DFT results

HSE predicts that a Ga vacancy near the interface of Al2SiO5 on GaN(0001) (1.5 Å into the GaN from interface 2, the N face, (000-1), of GaN against Al2SiO5, at a site bonded to 4 N) (remark: one site in one model; the defect moves or rebonds away from this site; this method missed its lab check; includes rebonding) has a vertical CTL from q = +2 to q = +1 with respect to the GaN VBM of 3.11 eV, a Franck-Condon relaxation energy in charge state +1 after the vertical transition from +2 of 1.26 eV, a vertical CTL from q = +1 to q = +2 with respect to the GaN VBM of 0.36 eV, a Franck-Condon relaxation energy in charge state +2 after the vertical transition from +1 of 1.48 eV and a mass-weighted distortion ΔQ (+2/+1) of 14.3 amu^½ Å.
HSE gives an Al vacancy near the pseudomorphic Al$_{0.5}$Ga$_{0.5}$N/GaN(0001) interface (distance 1.6 Å into the Al$_{0.5}$Ga$_{0.5}$N from interface 1, Ga-face GaN(0001) against Al$_{0.5}$Ga$_{0.5}$N, site coordinated by 4 N) (remark: one site in one model; a metastable level; the defect moves or rebonds away from this site; this method missed its lab check; includes rebonding) a vertical CTL from q = +3 to q = +2 with respect to the GaN VBM of 2.06 eV, a Franck-Condon relaxation energy in charge state +2 after the vertical transition from +3 of 1.03 eV, a vertical CTL from q = +2 to q = +3 with respect to the GaN VBM of -0.12 eV, a Franck-Condon relaxation energy in charge state +3 after the vertical transition from +2 of 1.15 eV and a mass-weighted distortion ΔQ (+3/+2) of 4.1 amu^½ Å.